## amorphous SiO2 with 4.1 OH groups per square nanometer, reaction O-H* + O-GeCl3* → (O)2GeCl2* + HCl (later ligand exchange; following O-H* + GeCl4 → O-GeCl3* + HCl; the grafted Ge is bonded to one O of the surface), lateral cell area of 1.45 nm²
RPBE//r²SCAN+rVV10 results
remark: r2SCAN+rVV10 missed its lab check on barriers; a higher saddle may lie on the way; one patch of a glass that a learned potential made
E_act: 0.99 eV
reverse reaction barrier relative to the adsorbed product state: 0.74 eV